compound, space group, functional, calculated bandgap energy [eV]
rhombohedral Zr₂Mo₃Al, R3̄m, BEEF-vdW, 0.00